Task: estimate the r²SCAN result for the (111) surface plane of antiperovskite Mn3SnN (outermost layer N, subsurface Mn3Sn).
Answer: E_vac − E_F 4.90 eV

Task: estimate the r2SCAN+rVV10 with HSE06 band edges result for La vacancy in La2MgZnTe5 [Cmc21] (site 4a at 0 0.11 0) (remark: further charges may be stable).
Answer: ZPL position for electron capture by a center of charge -2 0.78 eV, lattice relaxation energy for electron capture by the -2 charge state 0.20 eV, mean phonon energy of the q → q − 1 electron-capture transition with q = -2 17 meV, lower limit of the Huang-Rhys parameter for electron capture at q = -2 11.4, classical activation energy for non-radiative electron capture by a centre of charge -2 0.44 eV and peak emission energy E_em for electron capture at charge -2 (if radiative) 0.58 eV